Simulation summary

| formula | theory | remark | log10(kf/s⁻¹) at 200 °C | log10(kf/s⁻¹) at 300 °C | log10(kf/s⁻¹) at 400 °C | log₁₀(k_−1/s⁻¹), reverse step, per site with θ = 1 for each reacting adsorbate, T = 300 °C |
|---|---|---|---|---|---|---|
| the reaction MoH2* → MoH* + H* on Mo(110) | harmonic transition-state theory on rev-vdW-DF2 | this method missed its lab check on barriers | 11.0 | 11.4 | 11.7 | 11.4 |
| bond scission of adsorbed RuOF3 that gives RuOF2* and F* on ruthenium (0001) | harmonic transition-state theory on RPBE//rev-vdW-DF2 | - | 7.8 | 8.6 | 9.2 | 6.8 |